First-principles data

r²SCAN+U run on TlFeMo2O8 [P-3], (0001) surface (remark: may be polar) finished: surface formation energy = 0.57 J/m²